| Formula | System | Functional | Remark | Migration barrier into a neighboring Nb vacancy [eV] | Relative activation energy for vacancy hopping vs Nb (barrier difference less binding) [eV] |
|---|---|---|---|---|---|
| La on Nb's site in amorphous NbN | mean over sites | PBEsol on r2SCAN geometries | not checked against measurements; a learned potential made the glass; only 2 sites gave a value; sites were chosen for an easy hop of the host's atom | 0.75 | -1.64 |